Computed values

formula & functional & E − E_initial [eV] \\
\hline
Si: the Si(001) surface with 3 O added, structure b0fbe0 & PBEsol & 0.80 \\